Calculated properties

compound, case, functional, remark, "electron-impact ionization rate coefficient (Maxwellian electrons, kT = 2 eV) [m³/s]", "electron-impact ionization rate coefficient (Maxwellian electrons, kT = 3 eV) [m³/s]", "electron-impact ionization rate coefficient (Maxwellian electrons, kT = 5 eV) [m³/s]", "electron-impact ionization rate coefficient (Maxwellian electrons, kT = 10 eV) [m³/s]"
gaseous AlH(OSiH3), name: hydrido(siloxo)aluminium, binary-encounter-Bethe (BEB) theory on G0W0 levels//ωB97X-D3(BJ), not checked against measurements, 4.1e-16, 2.8e-15, 1.6e-14, 7.5e-14
gaseous TiCl3(OSiMe3), name: trichloro(trimethylsiloxo)titanium, binary-encounter-Bethe (BEB) theory on G0W0 levels//ωB97X-D3(BJ), not checked against measurements, 4.2e-16, 4.4e-15, 3.3e-14, 1.9e-13
gaseous Sc(OH)3, name: trihydroxoscandium, binary-encounter-Bethe (BEB) theory on G0W0 levels//ωB97X-D3(BJ), not checked against measurements, 2e-16, 1.8e-15, 1.3e-14, 6.6e-14
gaseous Me2S2, name: dimethyl disulfide, binary-encounter-Bethe (BEB) theory on G0W0 levels//ωB97X-D3(BJ), not checked against measurements, 6e-16, 4.1e-15, 2.4e-14, 1.1e-13
gaseous Se(NH2)(OtBu), name: amido(tert-butoxo)selenium, binary-encounter-Bethe (BEB) theory on G0W0 levels//ωB97X-D3(BJ), not checked against measurements, 6.3e-16, 4.6e-15, 2.8e-14, 1.4e-13